First-principles data

crystal & space group & system & method & remark & result & experiment \\
\hline
adsorbed SiCl(CH3)3 on the bare (10$\bar{1}$0) facet of GaN & - & coverage 1.01 per nm², intact & HSE06-D3//r2SCAN+rVV10 & not checked against measurements; at best metastable, as a reacted form is lower in r2SCAN+rVV10 & adsorbate binding energy E$_{b}$ (more negative = stronger binding) -1.04 eV & - \\
a-HfO$_{2}$ with a surface OH coverage of 6.7 per nm² & - & reaction O-H* + HfCl4 → O-HfCl3* + HCl at a full inhibitor layer of bis(dimethylamino)dimethylsilane (bound by SiMe2(NMe2)2 + H* → SiC4H12N* + C2H7N; 1.7 per nm²), 1.19 nm² cell & r2SCAN+rVV10 & not checked against measurements; one patch of a glass that a learned potential made & transition-state energy relative to the separated reactants -0.73 eV; ΔE‡ (from the adsorbed state) 1.46 eV; change in transition-state energy due to the inhibitor (inhibited − uninhibited, most favorable site on each) 0.91 eV & - \\
an O vacancy with added F near the interface of amorphous Al2O3 on amorphous In3GaZn2O8 & - & 0.6 Å into the amorphous In3GaZn2O8 from interface 2 & r2SCAN meta-GGA & one site in one model; a lower structure may be missing; not checked against measurements & E$_{reaction}$ (passivation, F$_{2}$ reservoir) at E$_{F}$ = E$_{midgap}$ of amorphous In$_{3}$GaZn$_{2}$O$_{8}$, negative for exothermic -4.85 eV; reaction energy of passivation by HF with release of 1/2 H$_{2}$, Fermi level at midgap of amorphous In$_{3}$GaZn$_{2}$O$_{8}$ (negative = exothermic) -2.03 eV & - \\
In-Ga-Zn oxide (amorphous, 4:2:3 metal atomic ratio) & - & O atom (bonded to 1 In, 1 Ga and 1 Zn at 1.84 to 2.20 Å), defect-free, quenched sample 1 & r2SCAN meta-GGA & such values missed their lab check; a learned potential made the glass & nuclear quadrupole coupling constant C_Q of ¹⁷O 4.92 MHz; asymmetry parameter of the nuclear quadrupole interaction 0.28 & - \\
unsupported (01$\bar{1}$2) slab of corundum-type α-Al$_{2}$O$_{3}$ (space group R$\bar{3}$c) containing 8 cation layers & - & indexed on a 4.8 × 4.8 × 13.0 Å cell, with 1 HF taken up on each face per 24 Å² cell & r2SCAN+rVV10 & not checked against measurements & deviation of the cation interplanar spacing d_1,2 from its bulk value (planes indexed from the surface, averaged over the two film surfaces) 0.8 %; deviation of the cation interplanar spacing d_2,3 from its bulk value (planes indexed from the surface, averaged over the two film surfaces) 0.7 %; deviation of the cation interplanar spacing d_3,4 from its bulk value (planes indexed from the surface, averaged over the two film surfaces) -0.3 %; deviation of the cation interplanar spacing d_4,5 from its bulk value (planes indexed from the surface, averaged over the two film surfaces) 0.0 % & - \\
bare NiO(100) & - & reaction NiCl2(NMe3)2* + 2 H* (on O) → Ni vacancy holding 2 H + NiCl2(NMe3)2(g) at a top Ni atom (originally bonded to 5 O), 1.38 nm² cell & HSE06-D3(BJ)//r2SCAN+rVV10 & not checked against measurements & etch product desorption energy 2.07 eV & - \\
Si(100)-(2×1), with one H on each dimer atom & - & reaction Mo(MeCp)(CO)2(NO) → MoC8H7NO3* (in which the surface's Si-Si bond parts; Mo(MeCp)(CO)2(NO) = dicarbonyl(methylcyclopentadienyl)(nitrosyl)molybdenum), 1.18 nm² cell & optB88-vdW//r2SCAN+rVV10 & not checked against measurements; other bonds change too & reaction energy from the separated reactants to the adsorbed products -0.93 eV & - \\
dissociation of adsorbed CHNH into adsorbed HCN and H on Mo(110) & - & - & rev-vdW-DF2 & this method missed its lab check & forward activation barrier from the adsorbed reactant 1.07 eV & - \\
CuAu-ordered Ga$_{0.5}$Al$_{0.5}$As & - & Al-site Pt, an ordered alloy & r2SCAN meta-GGA & - & Q$_{Bader}$(Pt), q = +2 -0.30 e; Q$_{Bader}$(Pt), q = -2 -0.49 e & - \\
pristine W(110) & - & N atom (bonded to 3 Si, and to W of the surface) of intact adsorbed trisilylamine, coverage 0.88 per nm² & r2SCAN ΔSCF on r2SCAN+rVV10 geometries & not checked against measurements; partly dissociated, with a bond stretched by over 18%; at best metastable, as a reacted form is lower & N 1s BE shift from N with 3 bonded Si neighbors in SiH$_{3}$(NSi$_{2}$H$_{6}$) vapor (WF of the adsorbate-free surface added) -1.56 eV; initial-state contribution to ΔCEBE(N 1s) w.r.t. N bonded to 3 Si in an isolated SiH$_{3}$(NSi$_{2}$H$_{6}$) molecule, with the work function φ of the adsorbate-free slab added 1.40 eV; screening contribution to the N 1s binding energy shift with respect to N bound to 3 Si in gaseous SiH$_{3}$(NSi$_{2}$H$_{6}$), with the work function of the adsorbate-free surface added -2.96 eV & - \\
gas-phase dissociative electron attachment e⁻ + BMeI2 → BMeI + I⁻ & - & - & CCSD(T)//ωB97X-D3(BJ) & not checked against measurements & thermodynamic threshold (T = 0 K) 0.50 eV & - \\
Hf(OEt)4 adsorbed on Ru(0001), with a full layer of H in fcc hollows & - & coverage 0.63 per nm², intact & rev-vdW-DF2 & not checked against measurements; counts from the monomer, though the vapour can be largely dimers; at best metastable, as a reacted form is lower in r2SCAN+rVV10 & adsorbate binding energy E$_{b}$ (more negative = stronger binding) -0.86 eV & - \\
the reaction TiF* → Ti* + F* on Si/Ti-terminated C54-TiSi2(131) (axes a < b < c) & - & - & r2SCAN+rVV10//rev-vdW-DF2 & the same calculation in rev-vdW-DF2 missed its lab check & forward activation barrier from the adsorbed reactant 1.37 eV & - \\
a-Ga-Zn-O (cation ratio Ga:Zn = 1:2) & - & Ga atom (neighbours O at 1.86, 1.89, 2.01 and 2.07 Å; nearest metal Zn at 2.84 Å; 1.97 Å from the defect) with the most spin in its sphere at an O vacancy (charge +1; the missing O was bonded to 1 Ga and 3 Zn; nearest metals Ga at 2.0 Å, Zn at 2.1 Å, Zn at 2.3 Å, Zn at 2.4 Å and Zn at 3.5 Å) & HSE06 on r2SCAN geometries & not checked against measurements; a learned potential made the glass; this method's Ga and In couplings were 30 to 70% too small in two measured radicals; the isotropic part lacks core polarization; this form is never the stable one in HSE06 & ⁶⁹Ga Fermi-contact hyperfine constant 1554 MHz; principal ⁶⁹Ga hyperfine coupling constant of smallest magnitude 1508 MHz; principal ⁶⁹Ga HFCC (middle in magnitude) 1510 MHz; gallium-69 principal hyperfine parameter A of largest magnitude 1644 MHz & - \\
NiSi & #62 & (102) surface, outer planes as cut: Ni/Ni/Si/Ni at depths of 0.0/0.6/1.2/1.3 Å, axes: 5.2 × 3.4 × 5.6 Å & optB88-vdW//rev-vdW-DF2 & not checked against measurements & work function 4.41 eV & NiSi (Pnma): work function = 4.82 eV \\
a-In-Ga-O (cation ratio In:Ga = 3:1) & - & In atom (bonded to 6 O at 2.10 to 2.48 Å), defect-free, quenched sample 2 & LAK on r2SCAN geometries & such values missed their lab check, which had only other elements; a learned potential made the glass & ¹¹⁵In quadrupolar coupling constant C_Q 225 MHz & - \\
oxygen vacancy (V_O) in the vicinity of the SiO$_{2}$/Si(110) interface & - & 3.5 Å into the amorphous SiO2 from interface 1, at a site bonded to 2 Si & HSE06 hybrid DFT & one site in one model; one charge is only metastable; not converged with the cell's size; this method missed its lab check & +2/0 trap level above the valence band edge of amorphous SiO$_{2}$ 2.34 eV; E$_{C}$ − E$_{t}$ (+2/0, a-SiO$_{2}$) 5.13 eV & - \\
bare Cu(111) versus methylated amorphous SiO$_{2}$ (a model of SiOCH), with 2.8 Si-CH$_{3}$ and 1.4 OH per nm² & - & initial uptake of (ethylcyclopentadienyl)(pyrrolyl)ruthenium after the inhibitor bis(dimethylamino)dimethylsilane (100 Pa; a layer with a one-molecule gap in each cell wherever it stays, which leaves SiOCH with none), precursor at 10 Pa & transition-state theory on rev-vdW-DF2//r2SCAN+rVV10 (no better than guessing on published processes) & this method missed its lab check on sticking probabilities; first steps on ideal surfaces, not a film's selectivity; one patch of a glass that a learned potential made; the limits are for a further step that takes 1 s or no time; the slab may have a lower form; this approach missed its lab check on selectivity; uptake on Cu(111) may be too high & lower limit of log10 of the uptake-rate ratio Cu(111)/SiOCH at 150 °C 3.6; lower limit of log10 of the uptake-rate ratio Cu(111)/SiOCH at 250 °C 2.2; lower limit of log10 of the uptake-rate ratio Cu(111)/SiOCH at 350 °C 1.4; upper limit of log10(R_Cu(111)/R_SiOCH) for uptake at 150 °C 12.8; upper limit of log10(R_Cu(111)/R_SiOCH) for uptake at 250 °C 4.7; upper limit of log10(R_Cu(111)/R_SiOCH) for uptake at 350 °C 3.4 & - \\
bare Mo(110) versus methylated amorphous SiO2 (a model of SiOCH), with 2.8 Si-CH3 and 1.4 OH per nm² & - & initial uptake of bis(ethylcyclopentadienyl)ruthenium after the inhibitor (dimethylamino)trimethylsilane (100 Pa; a layer with a one-molecule gap in each cell wherever it stays, which leaves SiOCH with none), precursor at 10 Pa & transition-state theory on rev-vdW-DF2//r2SCAN+rVV10 (no better than guessing on published processes) & this method missed its lab check on sticking probabilities; first steps on ideal surfaces, not a film's selectivity; one patch of a glass that a learned potential made; the slab may have a lower form; this approach missed its lab check on selectivity; uptake on Mo(110) may be too high; uptake on SiOCH may be too high & decadic logarithm of the uptake rate ratio r(Mo(110))/r(SiOCH) at 250 °C 17.8; decadic logarithm of the uptake rate ratio r(Mo(110))/r(SiOCH) at 350 °C 15.0 & - \\
the gas-phase dissociation CF2I → CFI + F & - & - & CCSD(T)//ωB97X-D3(BJ) & not checked against measurements & ΔE$_{diss}$(0 K) 4.05 eV & - \\
Al(CH$_{3}$CH(CH$_{2}$)CH$_{3}$)3Cl adsorbed on the Al/Ni-terminated NiAl(110) surface & - & - & rev-vdW-DF2 & this method missed its lab check & E$_{f}$ (vs. Al(s), CH$_{4}$(g), HCl(g), H$_{2}$(g)) 5.57 eV & - \\
reaction Ir(CH2CHCH2)3(g) + 6 HCHO(g) → Ir(s) + 9/2 C2H4(g) + 6 CO(g) + 9/2 H2(g) & - & - & ωB97M-V with measured sublimation enthalpies & this method missed its lab check & ΔH_298K for the reaction -0.01 eV & - \\
α-cristobalite SiO$_{2}$(101) surface with 4.9 single silanol groups per nm² & - & band of the antisymmetric Ga-C stretch of CH3 bonded to Ga (one mode per cell) at the reacting site after the step O-H* + GaMe3 → O-GaMe2* + CH4, 1.6 nm² cell & rev-vdW-DF2 & not checked against measurements; the product may have lower forms & out-of-plane IR intensity per cell 6.6 km/mol & - \\
hydroxylated monoclinic ZrO$_{2}$($\bar{1}$11) facet bearing 4.5 bridging OH groups per square nanometer & - & reaction C4H9S* + H2 → BuSH + H* at a full inhibitor layer of butanethiol (bound by BuSH + OH* → C4H9S* + H2O; 3.0 per nm²), 1.33 nm² cell & r2SCAN+rVV10 & the reference surface relaxed to a lower form; the surface rearranged as it relaxed & transition-state Bader charge of the reacting S atom -0.15 e & - \\
bixbyite In$_{2}$O$_{3}$ & #206 & vacant O site paired with O-site N, charge +1, C1 symmetry, atom: the defect's N, with 4 In as neighbours & r2SCAN meta-GGA & - & on-site force constant along the stiffest axis (all other atoms fixed) 21.3 eV/Å²; on-site force constant along the intermediate principal axis (all other atoms fixed) 15.1 eV/Å²; on-site IFC (softest axis, other atoms fixed) 10.2 eV/Å² & - \\
Al-site Cl at the commensurate RuAl(110)/TiN(111) heterointerface, Ti-terminated on the TiN side & - & one solute atom per 1.64 nm², matched at 13:21 surface cells, rotated by 11.3°, TiN strained by 1.7% and -1.2% & DFT (PBEsol) & the same calculation in r2SCAN missed its lab check; an idealized interface, with no sites tried inside the TiN; a lower, rearranged form isn't counted; the conductor would break within itself first & Rice-Wang change in cleavage work per impurity atom (negative when embrittling), impurity left on the RuAl side of the cleaved interface -1.58 eV & - \\
V_O in a-Ga$_{2}$O$_{3}$ & - & 180-atom sample no. 7 & DD-PBE0 + transition-state theory with r2SCAN prefactors & a learned potential made the glass; not checked against measurements; corrected for the glass's own relaxation & log₁₀(D / cm² s⁻¹) in charge state +2 at 100 °C -23.5; log₁₀(D / cm² s⁻¹) in charge state +2 at 200 °C -18.7; log₁₀(D / cm² s⁻¹) in charge state +2 at 300 °C -15.5; log₁₀(D / cm² s⁻¹) in charge state +2 at 400 °C -13.3 & - \\
an isolated pair of neutral Ne and Pt atoms & - & lowest electronic state found, relative to the separate atoms & scalar-relativistic MP2 & not checked against measurements; lacks spin-orbit coupling, which matters here & pair interaction energy at an interatomic distance of 2.6 Å 0.111 eV; pair interaction energy at an interatomic distance of 2.8 Å 0.045 eV & - \\
single Al atom on freestanding 1T-HfS$_{2}$ monolayer with one S vacancy in the top S layer & - & - & r2SCAN+rVV10 & this method missed its lab check & binding energy at the most stable site, relative to the free atom (positive = bound) 2.70 eV; penetration transition-state energy vs. free atom -0.42 eV; E$_{f}$ at the lowest-energy site (μ_Al = bulk Al) 1.03 eV; saddle-point energy for Al permeation through the sheet, relative to bulk Al 3.32 eV; energy at the most stable site relative to an adatom on the pristine sheet -0.35 eV; relative energy of the pass-through transition state (zero: adatom on pristine sheet) 1.93 eV & - \\
gas-phase dissociative ionization e⁻ + AsH2(OtBu) → AsH(OtBu)⁺ + H + 2 e⁻ & - & - & ωB97M-V//ωB97X-D3(BJ) & not checked against measurements & thermodynamic threshold (T = 0 K) 10.38 eV & - \\
zinc-blende InP & - & vacant In site, net spin 2 μB at charge -1 and 1 μB at charge -2 & HISS & the same atoms are lower as another defect; the spin is unsure; such values missed their lab check & relaxation energy in charge state -1, from the equilibrium geometry of charge state -2 0.38 eV; dimensionless Huang–Rhys coupling constant S for the defect relaxing in charge state -1 from its charge -2 geometry 29; effective harmonic phonon energy of the q = -1 potential energy curve in the -1/-2 configuration coordinate diagram 13 meV; relaxation energy in charge state -2, from the equilibrium geometry of charge state -1 0.49 eV; dimensionless Huang–Rhys coupling constant S for the defect relaxing in charge state -2 from its charge -1 geometry 35; effective harmonic phonon energy of the q = -2 potential energy curve in the -1/-2 configuration coordinate diagram 13 meV & - \\
diamond-cubic Ge & Fd-3m & Si on Ge's site next to interstitial H, at the measured lattice, charge +1, C3v symmetry, atom: the defect's Si, with 1 H and 3 Ge as neighbours & r2SCAN meta-GGA & - & Einstein frequency along the stiffest axis (all other atoms fixed) 364 cm^-1; middle principal Einstein frequency of the atom with the rest of the lattice held fixed 364 cm^-1; Einstein wavenumber along the softest principal axis (all other atoms fixed) 360 cm^-1 & - \\